rhombohedral As2SSe2 (R-3m, #166), (0001)-plane biaxial strain: -3% / B1WC / calculated smallest direct gap: 1.222 eV
monoclinic Ge5SSeTe3 (Cm, #8) / PET-OMAD-S (machine-learned potential) (remark: without LO-TO splitting) / highest zone-center phonon: 231 cm⁻¹
tetragonal manganese aluminum (P4/mmm, #123), at 15 gigapascals / GGA-PBEsol / volume: 11.5 Å³ per atom
HP-Bi2O3 (P31c), -1.6% biaxial strain in the (10-10) plane / GGA-PBEsol / static dielectric constant: 59.6; vs lab value: unstrained Bi2O3 (P21/c): static permittivity = 40
Ti2Ta5Hf (I4/mmm) / r²SCAN / volume: 18.2 Å³ per atom
Al4P3As (P-4m2) / PET-OMat-S (machine-learned potential) (remark: without LO-TO splitting) / highest zone-center phonon: 454 cm⁻¹
cubic Pt7Sn (Fm-3m, #225) / GGA-PBEsol / lowest optical phonon at the zone centre (negative if imaginary): 65.13 cm⁻¹ / electron-phonon coupling constant λ: 0.339 / electrons' mean free path at 300 K: 3.982 nm
tetragonal CrNi (P4/mmm, #123) / MS2 / volume: 10.6 Å³ per atom
tetragonal Zr4CN3 (I4/mmm, #139) / r2SCAN+rVV10+SOC / volume: 12.2 Å³ per atom
BeHg3S4 (I-42m) / PET-OMat-S (machine-learned potential) / lowest optical phonon at the zone centre (negative if imaginary): 34.78 cm⁻¹
trigonal yttrium monoaluminate (P3m1, #156), (0001)-plane biaxial strain: -2% / r²SCAN / energy relative to the unstrained cell: 10.50 meV/atom / mean in-plane stress, positive in tension: -6.864 GPa
Sc3SbGa4O12 (P2) / MACE-MPA-0+D3(BJ) (machine-learned potential) / bulk modulus: 107 GPa